We ran harmonic transition-state theory on RPBE//rev-vdW-DF2 on Mo(NH3)P(PF3)3* → MoP(PF3)3* + NH3* on the Mo/N-terminated β-Mo2N(001) surface (remark: the program warned about an electronic state) and found that its log₁₀(k_−1/s⁻¹), reverse step, per site with θ = 1 for each reacting adsorbate, T = 300 °C is 0.6.
When Li interstitial in a-HfO2 (Fermi level at mid-gap) is calculated with r2SCAN (remark: not checked against measurements; a learned potential made the glass), the thermodynamically stable charge state is 1 e.
We ran HSE06 on an O vacancy near the interface of amorphous Al2O3 on amorphous SiO2 (0.5 Å into the amorphous SiO2 from interface 1) (remark: one site in one model; includes a wider rearrangement of the stack; this method missed its lab check) and found that its thermodynamic transition level ε(+2/0) relative to the valence band maximum of amorphous Al2O3 is 2.48 eV.
When S_i in cubic platinum (space group No. 225) (under 1 bar each of H2S and H2, if no compound forms) is calculated with RPBE on rescaled r²SCAN geometries (remark: not checked against measurements; run without spin, though r2SCAN would give the crystal moments; the small cell strains the interstitial, raising its energy), the log₁₀ solubility of S (S/host atomic ratio) at 100 °C is -39.5, the log₁₀ solubility of S (S/host atomic ratio) at 400 °C is -23.1 and the log₁₀ solubility of S (S/host atomic ratio) at 800 °C is -15.3.
We ran G0W0@ωB97X-D3(BJ)//ωB97X-D3(BJ) on gaseous Ru(allyl)Br(CO) (name: (allyl)bromo(carbonyl)ruthenium) (remark: not checked against measurements) and found that its binding energy of the occupied level numbered 1 from the HOMO, degenerate sets counted once is 8.6 eV, its binding energy of the occupied level numbered 2 from the HOMO, degenerate sets counted once is 9.0 eV, its binding energy of the occupied level numbered 3 from the HOMO, degenerate sets counted once is 9.4 eV, its binding energy of the occupied level numbered 4 from the HOMO, degenerate sets counted once is 9.9 eV, its binding energy of the occupied level numbered 5 from the HOMO, degenerate sets counted once is 10.7 eV and its binding energy of the occupied level numbered 6 from the HOMO, degenerate sets counted once is 11.1 eV.
When a Zn atom (bonded to 4 O; 3.99 Å from the defect) at interstitial H (charge -1; as a hydroxyl; nearest metals Zn at 2.2 Å, Zn at 2.3 Å, Zn at 2.4 Å, Zn at 2.4 Å and Zn at 2.5 Å) in amorphous In-Zn mixed oxide with a molar In-to-Zn ratio of 1:5 is calculated with LAK on r²SCAN geometries (remark: such values missed their lab check; a learned potential made the glass; metals trap two of the electrons, and in HSE06 such forms are almost never as stable as charge +1; includes a lasting rearrangement of the glass), the ⁶⁷Zn quadrupolar coupling constant C_Q is 29.7 MHz.
We ran rev-vdW-DF2 on CH3OH* → CH3* + OH* on ruthenium(0001) with a preadsorbed cymene layer of 0.6 molecules per nm² (1.59 nm² cell, cymene: p-cymene) (remark: not checked against measurements) and found that its ΔrE for separately adsorbed species is -0.85 eV.
We ran PBEsol ΔSCF on r²SCAN+rVV10 geometries on an N atom (bonded to 2 C and Hf, and to Ga of the surface; N-C 1.47 to 1.48 Å, N-Hf 2.52 Å, N-surface Ga 1.94 Å; one of 2 alike) of intact adsorbed Hf(NMe2)4 on bare β-Ga2O3 (010) surface (coverage 0.73 per nm²) (remark: not checked against measurements; the surface is metastable, as it has a lower form; partly dissociated, with a bond stretched by over 18%; a bond of the surface opens) and found that its ΔEB(N 1s) vs. N bonded to 2 C and 1 Hf in Hf(NMe2)4(g) is 1.45 eV.
When an individual copper atom adsorbed on the (111) surface of gold under an equibiaxial compressive strain of 1.5% is calculated with PBEsol (remark: the same calculation in r2SCAN+rVV10 missed its lab check on metal adatoms), the Eb of the adatom relative to the free atom (negative = bound) is -2.920 eV.
When substitutional P on the Ru site in amorphous Ru37Ta37N26 (mean over sites) is calculated with r2SCAN (remark: a learned potential made the glass), the net Bader charge of P is -0.82 e, the Bader volume of P is 15.8 Å³, the μ(P) is 0 Bohr magnetons and the shortest interatomic distance from P is 2.40 Å.
We ran r2SCAN on an O atom (bonded to 1 In, 1 Ga and 1 Zn; to 1 In, 1 Ga and 2 Zn without the defect; 2.84 Å from the defect) at an O vacancy (charge +2; the missing O was bonded to 1 In, 1 Ga and 1 Zn; nearest metals Zn at 2.7 Å, Zn at 2.7 Å, Ga at 2.8 Å, In at 3.1 Å and Ga at 3.6 Å) in amorphous indium gallium zinc oxide with an atomic ratio of In:Ga:Zn = 2:1:2 (remark: such values missed their lab check; a learned potential made the glass; includes a lasting rearrangement of the glass; the sign means little, as η is near 1) and found that its ¹⁷O quadrupolar coupling constant C_Q is -4.62 MHz and its quadrupolar asymmetry parameter ηQ is 0.92.
We ran B3LYP-D4/C-PCM with no outer waters on [MoO(C6H4O2)(OH)(H2O)] in aqueous solution (distorted trigonal bipyramidal, doublet, ligand bound by 2 phenolic O; ligand, in any protonation state: catecholate) and found that its r(O–H) for the most positive H is 0.974 Å, its zero point energy EZP is 337.0 kJ mol⁻¹ and its coordination number of molybdenum is 5.
We ran r²SCAN+rVV10 on a bilayer of ZrSSe (Se-Zr-S from the bottom) on SnSe2 in AbC AcB stacking (sites lettered from the bottom, anions in capitals, strained to a common lattice) (remark: not checked against measurements) and found that its VBM vs. upper vacuum level (at 0.24 of Γ→M) is -6.116 eV, its VBM weight on layer 1 from the bottom is 99 %, its VBM weight on layer 2 from the bottom is 1 %, its vacuum-aligned CBM at M (top-side vacuum reference) is -5.156 eV, its wavefunction weight on layer 1 from the bottom at the conduction band edge Ec is 37 % and its wavefunction weight on layer 2 from the bottom at the conduction band edge Ec is 63 %.
When Si–C bond cleavage in the low-k organosilicate cluster model Si(OH)F2–CH3 by OH⁻ with N(CH3)4⁺ in aqueous solution (3 further explicit waters, etchant at 1 mol/L, its parts already together, associative path) is calculated with LC-ωPBE-D3(BJ)/SMD//B3LYP-D4 (remark: this method missed its lab check), the free energy of the pre-reaction complex with respect to the isolated reactants at 25 °C is -28.1 kJ mol⁻¹, the free energy of TS1 with respect to the isolated reactants at 25 °C (Si–O formation with 2 H transfers) is 38.8 kJ mol⁻¹, the free energy of the adduct intermediate relative to the isolated reactants at 25 °C is -26.8 kJ mol⁻¹, the Gibbs free energy of TS2 (Si–C bond cleavage with H transfer) relative to the separated reactants at 25 °C is 116.8 kJ mol⁻¹ and the free energy of the product complex with respect to the isolated reactants at 25 °C is -130.3 kJ mol⁻¹.
When Fe_i in corundum (aluminum oxide) (net spin 1 μB at charge +3 and 0 μB at charge +2) is calculated with HSE06 (remark: the spin is unsure; such values missed their lab check), the E_rel (q = +3, from the q = +2 geometry) is 1.14 eV, the Huang–Rhys factor in charge state +3, starting from the geometry of charge state +2 is 13, the effective mode energy in charge state +3, one-dimensional +3/+2 configuration coordinate is 77 meV, the E_rel (q = +2, from the q = +3 geometry) is 1.17 eV, the Huang–Rhys factor in charge state +2, starting from the geometry of charge state +3 is 14 and the effective mode energy in charge state +2, one-dimensional +3/+2 configuration coordinate is 78 meV.
We ran G0W0@ωB97X-D3(BJ)//ωB97X-D3(BJ) on gaseous CuH(hfac) (name: (hexafluoroacetylacetonato)hydridocopper) (remark: not checked against measurements) and found that its binding energy of the occupied level numbered 1 from the HOMO, degenerate sets counted once is 10.2 eV, its binding energy of the occupied level numbered 2 from the HOMO, degenerate sets counted once is 10.6 eV, its binding energy of the occupied level numbered 3 from the HOMO, degenerate sets counted once is 11.1 eV, its binding energy of the occupied level numbered 4 from the HOMO, degenerate sets counted once is 11.6 eV, its binding energy of the occupied level numbered 5 from the HOMO, degenerate sets counted once is 12.1 eV and its binding energy of the occupied level numbered 6 from the HOMO, degenerate sets counted once is 12.5 eV.